Computed values

* cyclo[C(C)CCHCHCH](a) → CCHCHCHCC(a) step on a NiAl(110) slab with mixed Al–Ni termination: optB88-vdW//rev-vdW-DF2 (remark: not checked against measurements) reaction energy with each species adsorbed separately 0.10 eV
* hydroxylated monoclinic HfO2(-111), with 2.3 terminal OH and 2.3 bridging OH per nm², N atom (bonded to H and 2 C, and to Hf of the surface; donating an H bond to O) of intact adsorbed HNMe2, coverage 0.76 per nm²: r2SCAN ΔSCF on r2SCAN+rVV10 geometries (remark: not checked against measurements) core-level N 1s binding-energy shift (relative to N bonded to H and 2 C in gaseous HNMe2) -0.30 eV, initial-state part of the N 1s shift (relative to N bonded to H and 2 C in gaseous HNMe2) 1.41 eV, final-state (screening) part of the N 1s shift (relative to N bonded to H and 2 C in gaseous HNMe2) -1.71 eV
* magnesium monoxide (MgO), P at the O position, net spin 0 μB at charge +3 and 1 μB at charge +2: r²SCAN (remark: it has rearranged away from the named sites; a lower electronic state was found; one charge is never the lowest (negative U); the carrier changes its orbital on the way; one vibration describes it poorly; from an extrapolated curve; such barriers missed their lab check, and real ones can be far lower) classical electron capture barrier at charge +3 from the configuration coordinate diagram 0.29 eV
* amorphous-phase InGaZnO4, O atom (bonded to 2 Ga and 1 Zn; 3.86 Å from the defect) at interstitial H (charge +1; as a hydroxyl; nearest metals Zn at 2.4 Å, Zn at 2.5 Å, Zn at 2.5 Å, In at 2.7 Å and Ga at 2.9 Å): HSE06 on r2SCAN geometries (remark: such values missed their lab check; a learned potential made the glass) ¹⁷O quadrupolar coupling constant C_Q 4.86 MHz